First-principles data

Within DFT-HSE06, Ba2LaNbO6 (R-3) is found to have a calculated E<sub>g</sub> of 4.68 eV.
CuGa<sub>7</sub> (Fm-3m) was studied in DFT (LDA), where its calculated E<sub>g</sub> equals 0.00 eV.
ScInN2 (R-3m) (at 8 GPa) was studied in DFT-HSE06, where its calculated E<sub>g</sub> equals 3.15 eV.
Within DFT-PBEsol, MnSi4 (I4/mmm) is found to have a calculated E<sub>g</sub> of 0.00 eV.
ordered Cu<sub>2</sub>ZnSiSe<sub>2.5</sub>S<sub>1.5</sub> (P1) (+6.75% shear strain between [001] and [100]) was studied in evGW0@PBEsol, where its calculated E<sub>g</sub> equals 1.76 eV.
Within PBEsol+SOC, TaZnAl<sub>2</sub> (I-4m2) is found to have a calculated E<sub>g</sub> of 0.00 eV.
NbVFe (Imma) (-2.4% biaxial strain in the (010) plane) was studied in DFT-HSE06, where its calculated E<sub>g</sub> equals 0.00 eV.
Within PBEsol+D3(BJ), beta-SrSi2 (I41/amd) is found to have a calculated E<sub>g</sub> of 0.00 eV. When SrSi2 (SrSi2 type, P4332) is measured, the band gap is 0.04 eV (thermal gap from carrier density at 180-300 K, Hall carrier density).
Within DD-r2SCANH, hexagonal InGaO3 (P63/mmc) (-0.75% uniaxial strain along [11-20]) is found to have a calculated E<sub>g</sub> of 4.37 eV. In the lab, unstrained InGaO3 (β-Ga2O3 type, C2/m) shows a band gap of 3.3 eV (approximate).
Within DFT-HSE06, ScAsS<sub>3</sub>Se (P1) (on the lattice of GaAsS3Se) is found to have a calculated E<sub>g</sub> of 2.02 eV.
Within PBE0, ordered Cd<sub>0.4</sub>Zn<sub>0.6</sub>S<sub>0.8</sub>Se<sub>0.2</sub> (I-4m2) (on the lattice of Mg2Zn3S4Se) is found to have a calculated E<sub>g</sub> of 3.12 eV.
Within DFT-HSE06, Nb<sub>2</sub>CuSn (P4/mmm) is found to have a calculated E<sub>g</sub> of 0.00 eV.